Compound & Functional & Remark & n-type Schottky barrier [eV] & p-type Schottky barrier [eV] \\
\hline
orthorhombic Ru$_{5}$Si$_{3}$(110) on top of cubic TlBr(110) & r²SCAN+rVV10 with HSE06 band edges & this method failed a lab check: a barrier's change between two metals on one substrate & -0.00973 & 1.86 \\